First-principles data

Task: estimate the PBE result for a neutral vacancy on the nitrogen sublattice (site 5 of 7) in MoN7W6 (Cm) (cell size N_atoms = 42).
Answer: density of states within about 0.4 eV of the Fermi level 0.456 states/eV per atom

Q: What does GFN1-xTB (tight binding) give for arsenic incorporated on the germanium sublattice in ordered Si0.5Ge0.5 (Iba2) (on 1 of 16 sublattice sites)?
A: The density of states within about 0.4 eV of the Fermi level is 0.203 states/eV per atom.

Q: What does LDA give for S4TaZr (P2/m)?
A: The density of states within about 0.4 eV of the Fermi level is 0.381 states/eV per atom.

Q: What does rev-vdW-DF2 give for a neutral Al vacancy (next to 1 Ir, 3 Mo and 6 Ru) in MoRu2Ir2Al4 (P3m1) (36-atom cell)?
A: The density of states within about 0.4 eV of the Fermi level is 0.631 states/eV per atom.

Q: What does PBE+D3(BJ) give for an ultrathin sheet of Br2Cu?
A: The density of states within about 0.4 eV of the Fermi level is 0.723 states/eV per atom, the spin polarisation near the Fermi level is -0.44 % and the largest spin moment on one atom is 0.019 μB.

Task: estimate the PBEsol result for ordered Mo0.75W0.25 (Fm-3m).
Answer: density of states within about 0.4 eV of the Fermi level 0.588 states/eV per atom, Drude plasma energy (mean over directions) 7.793 eV, resistivity times mean free path, ρλ (mean over directions) 6.975 10⁻¹⁶ Ω m² and energy of mixing from Mo and W in the Im-3m structure -4.823 meV/atom

Q: What does LDA give for a neutral niobium-on-molybdenum antisite (site 3 of 3) in Mo3NbS8 (Pmm2) (cell size N_atoms = 24) (remark: doubtful)?
A: The density of states within about 0.4 eV of the Fermi level is 0.364 states/eV per atom.

Task: estimate the PBEsol result for zinc incorporated on the silicon sublattice (next to 4 Co) in Co2NiSi6 (C2/m) (on 1 of 24 sublattice sites).
Answer: density of states within about 0.4 eV of the Fermi level 0.294 states/eV per atom

Task: estimate the PBEsol result for As2MgP4Zn2 (P-42m).
Answer: density of states within about 0.4 eV of the Fermi level 0.251 states/eV per atom

Task: estimate the PBEsol result for nitrogen incorporated on the carbon sublattice in C2TaTi (R-3m) (on 1 of 14 sublattice sites).
Answer: density of states within about 0.4 eV of the Fermi level 0.299 states/eV per atom

Q: What does optB88-vdW give for ordered Ta0.75Nb0.25 (Fm-3m)?
A: The density of states within about 0.4 eV of the Fermi level is 1.346 states/eV per atom, the highest zone-centre vibration of the computed cell is 181.2 cm⁻¹ and the energy of mixing from Nb and Ta in the Im-3m structure is 0.723 meV/atom.

Task: estimate the r²SCAN+D3(BJ) result for a neutral tellurium-on-selenium antisite (next to 3 Ti) in ordered Hf0.5Ti0.5SeTe (P3m1) (cell size N_atoms = 24).
Answer: density of states within about 0.4 eV of the Fermi level 0.244 states/eV per atom